DFT results

TiPtSTe3 (space group Pm) by OFR2 => computed Eg 0.00 eV
LiSr2PO (space group P4/mmm) by HSE => computed Eg 0.65 eV
Mg3SnSe4 (space group P4/mmm), lattice parameters set to Mg3SnS4 values by LDA => computed Eg 0.00 eV
ordered In0.5Al0.5S (space group P-1) by evGW0@PBEsol => computed Eg 1.05 eV